Simulation summary

ωB97M-V//r2SCAN+rVV10 predicts that Mo(NMe2)4 adsorbed on dried amorphous SiO2, with strained, exposed Si and 1.4 free OH per nm² (coverage 0.69 per nm², reacted: split into MoC6H18N3 (on O) and C2H6N (on Si), 1 Mo-N bond opened) (remark: the same calculation in r2SCAN+rVV10 missed its lab check; one small patch, and a learned potential made the glass; the surface is metastable, as it has a lower form; other products may be lower) has a reactive adsorption energy from the gas (negative if exothermic) of -2.64 eV.
ωB97M-V//r2SCAN+rVV10 predicts that MoO2Cl2/Si(100)-(2×1) with OH and H on opposite ends of each dimer and every OH on the same side of the row (coverage 0.85 per nm², reacted: 1 of its O on 1 Si, its Mo on 1 Si, inserted into a surface bond, and in the surface 1 Si-Si bond opened) (remark: not checked against measurements; other products may be lower) has a reactive adsorption energy from the gas (negative if exothermic) of -1.52 eV.